Computed values

monoclinic Bi2WO10Te2 (C2/c) / r2SCAN and r2SCAN+rVV10 / highest polar longitudinal frequency: 899 cm-1
hexagonal CuDy3GeS7 (P6_3) / r²SCAN / highest polar longitudinal frequency: 438 cm-1
tetragonal palladium aluminum chromium sulfide (PdAlCr4S8) (I-4m2) / r2SCAN and PBEsol+U / highest polar longitudinal frequency: 421 cm-1
Nb2O2F3 (C2/c) / r2SCAN and HSE06 / highest polar longitudinal frequency: 788 cm-1
MgC2S2O6F6 (R-3) / r2SCAN and r2SCAN+rVV10 / highest polar longitudinal frequency: 1330 cm-1
tetragonal YFeAs2O8 (I-4m2) / r2SCAN+U and HSE06 / highest polar longitudinal frequency: 970 cm-1
RbUO3 (Pm-3m) / r2SCAN+U and HSE06 / highest polar longitudinal frequency: 705 cm-1
triclinic ZnBa2B6O12 (P-1) / r²SCAN / highest polar longitudinal frequency: 1532 cm-1